With r2SCAN molecular dynamics, we obtain for one impact of a neutral 25 eV He atom on bare W(100) slab (normal incidence, impact line 1.16 Å from one top W atom and 1.63 Å from another top W atom, slab at 0 K) (remark: not checked against measurements; a longer run might end differently; one trajectory, not a mean) a relaxed depth of the retained He below the topmost host atom (negative if above) of 2.2 Å, a distance from the He that stays to the nearest W atom (after relaxing) of 1.75 Å, a number of the slab's bonds left broken between the atoms that remain, after relaxing of 1 and a number of bonds formed anew between the slab's remaining atoms, relaxed structure of 0.00.